crystal & space group & case & theory & remark & indium-115 isotropic HFC constant [MHz] & ¹¹⁵In anisotropic HF coupling A$_{aniso}$ (A∥ = A$_{iso}$ + 2A_aniso) [MHz] \\
\hline
c-In$_2$O$_3$ & - & Ga-on-In substitution, charge +1, spin 1/2, on the In site with 6 O at a mean 2.18 Å, about C1 symmetry, nucleus: In with 6 O at 2.12 to 2.23 Å, 2.23 Å from the atom with the most spin & PBEsol on HSE06 geometries & the isotropic part lacks core polarization & -119 & -1.98 \\
zinc-blende InP & - & interstitial In, charge +2, spin 1/2, about Td symmetry, nucleus: In with 4 P at 2.62 Å and 6 In at 3.14 Å, part of the defect and with the most spin & PBEsol on HSE06 geometries & the isotropic part lacks core polarization & 5848 & 0.00 \\
Ga1 In1 O4 Zn1 & P2/m & F-F pair (F$_{i}$–F$_{i}$), Ga and Zn ordered in rows, charge -1, spin 1/2, about Cs symmetry, nucleus: In with 6 O at 2.15 to 2.24 Å, 4.58 Å from the atom with the most spin, mean of 2 alike & PBEsol on HSE06 geometries & this charge is never the stable one; the isotropic part lacks core polarization & -13.3 & 2.38 \\
diamond cubic Si & - & B-In pair (B$_{Si}$–In$_{Si}$), charge -1, spin 1/2, about C3v symmetry, nucleus: In with 1 B at 2.46 Å and 3 Si at 2.56 Å, part of the defect, 2.46 Å from the atom with the most spin & DD-PBE0 on HSE06 geometries & the isotropic part lacks core polarization & -13.6 & 71.7 \\